Q: What does r²SCAN give for a zinc-site vacancy complexed with substitutional tin on the gallium site in indium gallium zinc oxide (space group P2/m) (ordered cation arrangement, net magnetization 1 μB (q = +2), 0 μB (q = +1)) (remark: one charge is never the lowest (negative U); from an extrapolated curve; such values missed their lab check)?
A: The relaxation energy (charge +2, from the geometry of charge +1) is 0.93 eV and the Huang Rhys factor (charge +2, from the geometry of charge +1) is 30.